Simulation summary

With ωB97M-V//ωB97X-D3(BJ), we obtain for electron-impact ion-pair formation from gas-phase SnCl₃(O₂CH) yielding SnCl₃⁻ and rearranged O₂CH⁺ (remark: not checked against measurements) a thermochemical threshold energy at 0 K of 7.01 eV.

With r2SCAN on r2SCAN+rVV10 geometries, we obtain for a C atom (bonded to H and 2 C; one of 5 alike) of intact adsorbed aniline on clean (0001)-oriented α-Al₂O₃ surface (areal coverage of 0.73 per square nanometer) a Bader charge of C (ground state) of -0.30 e, a Bader charge of C (with the core hole, counting its charge) of -1.37 e, an adsorbate's gain of Bader electrons with the core hole (which overstates the charge transfer) of 0.14 and a range of the initial-state C 1s shifts over the like atoms (highest less lowest) of 0.18 eV.

With r2SCAN, we obtain for an interstitial boron atom in α-quartz silica (space group P3₂21) (defect charge of +3) (remark: such values missed their lab check; the frozen core may make Si's shifts 10 to 20% too large) an initial-state Si 2p binding-energy shift from the perfect crystal (mean over 2 atoms 2.4 Å from the defect's centre) of 4.21 eV, an initial-state Si 2p binding-energy shift from the perfect crystal (one atom 3.0 Å from the defect's centre, the lower in value of 2 sorts there) of 3.11 eV, an initial-state Si 2p binding-energy shift from the perfect crystal (one atom 3.0 Å from the defect's centre, the higher in value of 2 sorts there) of 3.17 eV, an initial-state Si 2p binding-energy shift from the perfect crystal (one atom 3.1 Å from the defect's centre, the lower in value of 2 sorts there) of 3.20 eV and an initial-state Si 2p binding-energy shift from the perfect crystal (one atom 3.1 Å from the defect's centre, the higher in value of 2 sorts there) of 3.26 eV.

Calculations on atomic H adsorbed on bare Cu(110) (coverage 0.93 per nm²) with RPBE (remark: the same calculation in r2SCAN+rVV10 missed its lab check) yield an adsorption energy (negative if bound) of -2.35 eV and an adsorption energy (against half a free H2 molecule) of -0.06 eV.